First-principles data

At the r2SCAN+rVV10 level, Pnma Cr3C2(001) on I4/mmm Gd2BiO2(001) shows a work of separation of 2.73 J/m2, a shortest interatomic distance across the interface of 2.95 Å and a contact potential difference of 0.787 eV. According to r2SCAN+rVV10 with HSE06 band edges, LiNbO<sub>3</sub>(11−20) (lithium niobate type) covered by Mo(110) has an E<sub>c</sub> − E<sub>F</sub> at the interface of 0.944 eV.